{"formula": "Ce4ThO10", "sg": "I4/m", "xc": "r2SCAN", "conduction-band effective mass [mₑ]": 18.00}
{"formula": "C19H16O", "sg": "Cc", "xc": "r2SCAN+rVV10", "conduction-band effective mass [mₑ]": 2.10}
{"formula": "Co9Li3O16", "sg": "P1", "xc": "r2SCAN+U", "conduction-band effective mass [mₑ]": 25.00}
{"formula": "AcTl2Na3O6", "sg": "C2/m", "xc": "r2SCAN", "conduction-band effective mass [mₑ]": 0.31}
{"formula": "In5ICl4", "sg": "C2/m", "xc": "r2SCAN+rVV10", "conduction-band effective mass [mₑ]": 0.36}
{"formula": "AgCsTe", "sg": "P-6m2", "xc": "r2SCAN+rVV10", "conduction-band effective mass [mₑ]": 0.13}
{"formula": "AcCrTeO6", "sg": "P312", "xc": "r2SCAN+U", "conduction-band effective mass [mₑ]": 0.66}
{"formula": "NbO2", "sg": "I41/a", "xc": "r2SCAN", "conduction-band effective mass [mₑ]": 0.82}
{"formula": "Pa2AgLiO6", "sg": "R3", "xc": "r2SCAN", "conduction-band effective mass [mₑ]": 2.90}
{"formula": "YbSr2Na3Sb2As", "sg": "Amm2", "xc": "r2SCAN+rVV10", "conduction-band effective mass [mₑ]": 0.26}
{"formula": "beta-Eu2SiO4", "xc": "r2SCAN", "conduction-band effective mass [mₑ]": 0.49}
{"formula": "C20H18CdN8O10", "sg": "P-1", "xc": "r2SCAN+rVV10", "conduction-band effective mass [mₑ]": 3.10}
{"formula": "Sr6SbP3", "sg": "P21/m", "xc": "r2SCAN+rVV10", "conduction-band effective mass [mₑ]": 0.46}
{"formula": "TcHgF6", "sg": "C2/m", "xc": "r2SCAN+rVV10", "conduction-band effective mass [mₑ]": 0.81}
{"formula": "C13H13F2NO5", "sg": "P-1", "xc": "r2SCAN+rVV10", "conduction-band effective mass [mₑ]": 12.00}
{"formula": "ZnLi4SeO6", "sg": "C2", "xc": "r2SCAN", "conduction-band effective mass [mₑ]": 0.71}